Sr2CdSb2 (Cmc21), +0.5% uniaxial strain along [001] by r2SCAN → volume 34 A^3/atom
MgIrGa (I4mm, #107) by r2SCAN → volume 15 A^3/atom
Ir₂Si₃ (P3̄m1, #164) by OFR2 → volume 14 A^3/atom
CaPb2Br2Cl4 (Cm) by r2SCAN+rVV10 → volume 31 A^3/atom
Al2GaP3Ge3S3 (P31m) by BEEF-vdW → volume 24 A^3/atom
NaH₃N₃C₃O₃Cl (R3m, #160), -0.75% biaxial strain in the (0001) plane by PET-OMat-S (machine-learned potential) → volume 14 A^3/atom
Cu₂Al₂SeSTe₂ (C2, #5), +3% uniaxial strain along [010] by optB88-vdW → volume 25 A^3/atom
ZrNbBi (I4/mmm, #139) by PET-OMat-S (machine-learned potential) → volume 23 A^3/atom